{"compound": "LuCl3", "space_group": "C2/m", "method": "LDA", "remark": "doubtful: it includes the strain energy of another functional's geometry", "energy of formation [eV/atom]": -2.42, "experiment": "formation enthalpy -950 kJ/mol (monoclinic)"}